Calculated properties

Al1 Ir6 Zr1 [No. 123], +2% uniaxial strain along [001]; DFT-r2SCAN; calculated electronic band gap: 0.00 eV
Mg1 Rh2 Sn2 Y1 [No. 164]; MACE-MPA-0 (machine-learned potential); bulk elastic modulus: 93 GPa
Al2 Fe1 Pd1 [No. 123], on the lattice of FeNiAl2; DFT-PBEsol; lowest optical phonon frequency at Γ (imaginary shown as negative): 179.7 cm-1
Ga4 P3 Sb1 [No. 186]; B3PW91; calculated electronic band gap: 1.67 eV
In2 Pd3 Sn3 [No. 166]; MACE-MPA-0 (machine-learned potential) (remark: without LO-TO splitting); highest-frequency Γ mode without LO–TO splitting: 196 cm-1
In2Al5P5N2 [R3m]; MACE-MPA-0 (machine-learned potential); lowest optical phonon frequency at Γ (imaginary shown as negative): 35.32 cm-1
Mn2IrCo2PdGa2 [P-4m2], +2.4% biaxial strain in the (001) plane; DFT-r2SCAN; DOS within ~0.2 eV of EF: 0.365 states/eV per atom; spin polarization ratio near the Fermi energy: 9.87 %; highest spin magnetic moment among all atomic sites: 3.605 μ_B; ΔE vs. the undeformed cell: 9.672 meV/atom; average in-plane normal stress (+ tensile, − compressive): 4.983 GPa
Ag1 In1 Se2 [No. 74]; PET-MAD-S 1.6 (machine-learned potential); highest Gamma-point phonon wavenumber of the calculated cell: 183.4 cm-1; ΔE relative to the R3̄m configuration: 50.16 meV/atom
Bi3 Mg4 Rb1 [No. 123]; DFT-PBEsol; lowest optical phonon frequency at Γ (imaginary shown as negative): 41.81 cm-1
Ga1 Mn2 Ta1 [No. 123]; PBEsol+DMFT; highest long-lived on-site d-electron moment in the paramagnetic (PM) phase: 1.278 μ_B; largest instantaneous d-electron local moment: 2.289 μ_B; effective mass enhancement: 2.766
Ba2GaSb2 [Cmc21]; DFT-r2SCAN; cell volume per atom: 38.7 Å³/atom
As5 Bi2 Ga6 In1 [No. 44], +2.25% biaxial strain in the (001) plane, other dimensions held; DFT-r2SCAN; DOS within ~0.4 eV of EF: 0.067 states/eV per atom; ΔE vs. the undeformed cell: 10.05 meV/atom; average in-plane normal stress (+ tensile, − compressive): 2.731 GPa
Cd2 In3 Mg1 Sc6 [No. 12]; mBEEF; heat of formation: -0.44 eV/atom
K2InGaTe4 [C2]; DFT-PBEsol; effective mass of electrons: 0.25 m₀
Ti6CSe2 [C2/m], -1.2% biaxial strain in the (001) plane; SevenNet-l3i5 (machine-learned potential); cell volume per atom: 15.2 Å³/atom
Cu4Zn5 [I4/mmm], +1% biaxial strain in the (001) plane; DFT-PBEsol; cell volume per atom: 12.6 Å³/atom
BaYCrNiO5 [P4mm]; N12-SX; highest spin magnetic moment among all atomic sites: 2.675 μ_B
MgCdZnSe3 [P63mc]; HSE12; calculated minimum vertical band gap: 2.429 eV; mh* (harmonic average over directions): 0.539 m₀
AgCd2GaS4 [Pmn21], -1.5% biaxial strain in the (001) plane; TASK; effective mass of electrons: 0.22 m₀
stannite-type Cu₂ZnGeS₄; PET-OMat-S (machine-learned potential); ΔE relative to the I4̄ configuration: 2.316 meV/atom
Co3 Cu1 Ta1 V1 [No. 160]; PET-OMat-S (machine-learned potential); lowest optical phonon frequency at Γ (imaginary shown as negative): -34.71 cm-1
KNi2IO6 [R3]; PET-OMat-S (machine-learned potential) (remark: not the ground state); cell volume per atom: 12.6 Å³/atom
antifluorite Mg₂C, -2% uniaxial strain along [111]; PET-OMat-S (machine-learned potential); ΔE vs. the undeformed cell: 2.103 meV/atom; σ (uniaxial, tension positive): -2.578 GPa
Cd5 Mg3 S7 Te1 [No. 8]; DFT-r2SCAN; mh* (harmonic average over directions): 0.551 m₀; median optical excitation energy: 6.346 eV
Ba1 In2 Te4 [No. 97]; DFT-HSE06; heat of formation: -0.94 eV/atom
As1 O6 Sb1 Sr1 [No. 149]; TASK; strong optical absorption onset E_onset at 10 μm⁻¹: 5.688 eV; reflectance at 589 nm: 7.266 %; n at 589 nm: 1.738; extinction coefficient k at 589 nm: 0.000; n at 193 nm: 2.040; extinction coefficient k at 193 nm: 0.460
Ag1 Zn5 [No. 65]; DFT-PBEsol; cell volume per atom: 14.4 Å³/atom
Ba2 Cd1 Sr1 Te4 [No. 10]; DFT-r2SCAN; speed of sound (shear waves, polycrystal): 1.656 km s⁻¹; Debye characteristic temperature from elastic data: 163.6 K
Mn1 Mo1 Ni6 [No. 187]; MACE-MPA-0 (machine-learned potential); elastic constant C44: 72.19 GPa; ν_VRH: 0.310; polycrystalline longitudinal sound velocity: 6.037 km s⁻¹; speed of sound (shear waves, polycrystal): 3.170 km s⁻¹; Debye characteristic temperature from elastic data: 465.1 K
C₆H₁₄F₂N₂O₁₀Sn₂ [No. 2]; DFT-HSE06; calculated minimum vertical band gap: 4.049 eV
In3 Mn2 Y3 [No. 189]; DFT-HSE06 (remark: doubtful); heat of formation: -0.32 eV/atom
Bi1 Cl6 Mg1 Rb1 [No. 149], at 3 GPa; LAK; strong optical absorption onset E_onset at 10 μm⁻¹: 4.798 eV; reflectance at 589 nm: 9.583 %; n at 589 nm: 1.897; extinction coefficient k at 589 nm: 0.000; n at 193 nm: 1.990; extinction coefficient k at 193 nm: 1.330